First-principles data

[PET-OMat-S (machine-learned potential)] HfZr2NbSi4 (Pmm2): lowest Γ-point phonon frequency excluding acoustic modes (imaginary reported as negative) = -40.41 cm-1